Calculated properties

- HfGeTe4 (Pmn2_1): derived from G0W0 from r2SCAN (with r2SCAN's spin-orbit coupling added) calculated absolute offset from 0.95 eV of the G₀W₀ energy gap Eg including spin-orbit interaction 0.09 eV